Q: What does revTPSS give for Sr3HfZrO7 (I4mm) (on the lattice of Sr3HfTiO7)?
A: The average electron effective mass is 0.49 mₑ.

Q: What does r²SCAN give for Sc$_{2}$Mg$_{3}$O$_{6}$ (R3m, #160) (lattice fixed to that of Mg$_{3}$Ga$_{2}$O$_{6}$)?
A: The average electron effective mass is 0.70 mₑ.

Task: estimate the HSE result for chalcopyrite copper aluminum diselenide (I$\bar{4}$2d, #122) (-1.5% (100) biaxial strain).
Answer: average electron effective mass 0.16 mₑ

Task: estimate the LDA result for Li$_{2}$Ba$_{2}$PBi (P$\bar{6}$m2, #187) (remark: doubtful).
Answer: average electron effective mass 0.18 mₑ

Q: What does HSE06+D3 give for C$_{14}$H$_{10}$N$_{4}$O$_{4}$ (P$\bar{1}$, #2) (0.5 GPa)?
A: The average electron effective mass is 3.78 mₑ.

Task: estimate the r²SCAN result for ordered Cd$_{0.6}$Zn$_{0.4}$S$_{0.2}$Se$_{0.8}$ (R3m, #160).
Answer: average electron effective mass 0.11 mₑ

Q: What does WC give for PbB$_{2}$Te$_{4}$ (I422, #97) (remark: doubtful)?
A: The average electron effective mass is 0.41 mₑ.

Task: estimate the GGA-PBEsol result for Bi$_{3}$Ca$_{8}$PO$_{2}$ (Amm2, #38).
Answer: average electron effective mass 0.22 mₑ

Q: What does HSE06+D3(BJ) give for Se (P21)?
A: The average electron effective mass is 0.62 mₑ.

Task: estimate the r²SCAN result for ordered PbSe$_{0.5}$S$_{1.5}$ (Pmc2$_{1}$, #26) (remark: doubtful: the gap is so narrow that the bands may be inverted).
Answer: average electron effective mass 0.16 mₑ

Q: What does HSE give for AuLiRb$_{2}$H$_{6}$ (I4/mmm, #139) (+0.5% [100] uniaxial strain) (remark: doubtful: two programs disagree under PBEsol)?
A: The average electron effective mass is 0.90 mₑ.

Task: estimate the GGA-PBEsol result for VNbNa$_{2}$S$_{4}$ (P$\bar{6}$m2, #187).
Answer: average electron effective mass 0.85 mₑ

Task: estimate the GGA-PBEsol result for Zn$_{3}$Mg$_{2}$Se$_{2}$O$_{3}$ (P1, #1) (lattice fixed to that of Mg$_{2}$Zn$_{3}$S$_{2}$O$_{3}$).
Answer: average electron effective mass 0.17 mₑ

Q: What does LDA give for C$_{4}$H$_{4}$TlI$_{3}$N$_{2}$ (P$\bar{1}$, #2) (remark: doubtful)?
A: The average electron effective mass is 2.02 mₑ.

Task: estimate the r²SCAN result for SnSrSe$_{2}$ (Pmc2$_{1}$, #26).
Answer: average electron effective mass 0.17 mₑ

Q: What does rev-vdW-DF2 give for magnesium cyanamide (R$\bar{3}$m, #166)?
A: The average electron effective mass is 0.95 mₑ.